DFT results

crystal  space group  system  theory  remark  result
(010)-oriented Ba5ZnIn2 surface  Pbam  14.1 Å film  DFT-HSE06  -  theoretical VBM–CBM gap 0.00 eV
(010)-oriented Ga3Al2N2P3 surface  Cm  7.1 Å film  DFT-HSE06  -  theoretical minimum direct energy gap 2.537 eV
Sn2Ge3SeTe4  R3m  (11-20) surface, 8.7 Å film  SCAN+rVV10  -  electron affinity χ 4.10 eV
ordered Si0.5Ge0.5  Pmma  -  DFT-r2SCAN  -  a 3.920 Å; b lattice parameter 3.925 Å; c 5.546 Å
MoB  -  (100)-cut slab, about 8 Å thick  DFT-r2SCAN  -  average DOS within approximately ±0.2 eV of the Fermi level 0.589 states/eV per atom
(100)-oriented BaNi2SnSb surface  P4/nmm  9.0 Å film  DFT-PBEsol  doubtful  average DOS within approximately ±0.2 eV of the Fermi level 0.847 states/eV per atom
Mg3Ga13  Amm2  zinc substitutional on gallium (Zn(Ga)) (site 3 of 7), 1 in 26  WC  doubtful: it includes the strain energy of another functional's geometry  ΔE_sub 0.14 eV
Cs2Ti2Te3Se  P1  -  DFT-HSE06  -  isotropic shear modulus μ (Hill approximation) 5.36 GPa; VRH-averaged elastic modulus E 13.86 GPa; maximum atom-resolved spin moment 0.933 Bohr magnetons; formation energy referenced to the C2/c phases of CsTiTe2 and CsTiSe2 2.596 meV/atom; νH 0.294; polycrystalline longitudinal sound velocity 2.121 km s⁻¹
CuAuF5  C2/c  neutral copper vacancy (V(Cu)), 28-atom cell, from the pure elements  DFT-r2SCAN  doubtful: it includes the strain energy of another functional's geometry  defect formation energy 5.06 eV
TiAl  Pmma  -  DFT-HSE06  -  average DOS within approximately ±0.2 eV of the Fermi level 0.700 states/eV per atom
(11-20)-oriented MgYAlGe2 surface  P3m1  6.4 Å film  HISS  -  electron affinity χ 4.21 eV
Ti8C4N3O  R-3m  -  PBEsol+DMFT  -  largest paramagnetic-state d-shell local moment at long times 0.044 Bohr magnetons; largest instantaneous d-shell magnetic moment 1.486 Bohr magnetons
TiTaCo3Cu  R3m  -  BEEF-vdW  -  average DOS within approximately ±0.4 eV of the Fermi level 1.363 states/eV per atom
W2RuPt  I4/mmm  (100) surface, 5.8 Å film  r²SCAN+SOC  -  work function Φ 4.70 eV
HfMoGe  Pnma  (100) surface, 13.9 Å film  rMS-RPBEl  -  work function Φ 3.03 eV
Mg3Y3Au2Cu  P31m  neutral gold vacancy (V(Au)), 27-atom cell  SOGGA11  -  average DOS within approximately ±0.4 eV of the Fermi level 0.778 states/eV per atom
SrSc2Te4  P21/m  neutral tellurium vacancy (V(Te)) (next to 4 Sc), 28-atom cell, from the pure elements  DFT (LDA)  doubtful: it includes the strain energy of another functional's geometry  defect formation energy 3.51 eV
Rb4NiO4  C2/m  neutral Ni vacancy, 36-atom cell, from the pure elements  DFT-HSE06  doubtful: it includes the strain energy of another functional's geometry  defect formation energy 6.12 eV
TaSi2  P3212  neutral Ta vacancy, 27-atom cell, Ta-rich  MACE-MPA-0 (machine-learned potential)  -  defect formation energy 3.40 eV
trirutile MgBi2O6  -  lead substitutional on bismuth (Pb(Bi)), 25% Pb  r²SCAN+rVV10  -  net spin magnetisation per cell 0.938 Bohr magnetons; maximum atom-resolved spin moment 0.113 Bohr magnetons
AgCu3Al6  P3m1  Pd substituting for Cu (site 1 of 3), 1 in 12  optB88-vdW  doubtful: it includes the strain energy of another functional's geometry  ΔE_sub -1.73 eV
La4InCl5  C2/m  neutral chlorine vacancy (V(Cl)) (site 2 of 3), 30-atom cell  TM  -  average DOS within approximately ±0.4 eV of the Fermi level 0.608 states/eV per atom
CuBiIn4Se8  R3m  neutral indium vacancy (V(In)) (4-fold site), 28-atom cell  r²SCAN+D3(BJ)-ATM  doubtful: the moment doesn't fit the electron count, so bands are partly filled on this k-mesh  theoretical maximum bandgap in the neighbourhood of the Fermi energy 0.566 eV; theoretical ε(lowest unoccupied) − ε(highest occupied) 0.000 eV
FeNi6  I4/mmm  -  EAM (force field)  -  isotropic shear modulus μ (Hill approximation) 105.8 GPa; VRH-averaged elastic modulus E 272.2 GPa; stiffness matrix element C11 368.0 GPa; stiffness matrix element C12 77.36 GPa; stiffness matrix element C13 182.3 GPa; stiffness matrix element C33 291.3 GPa